DFT results

[r2SCAN + Landauer transport] Zn solute at the Σ13(431)[1̄11] symmetric tilt grain boundary of fcc Cu, on Cu sites, solute coverage 1.02 atoms/nm² (remark: this method missed its lab check on pure metals' clean boundaries; may not be converged): ΔRA relative to the clean boundary = -0.008 fΩ m², specific resistance = 0.133 fΩ m², electron reflection coefficient R (mean) = 13.4 %, Landauer–Büttiker conductance per unit area = 1.002 ×10¹⁵ S/m²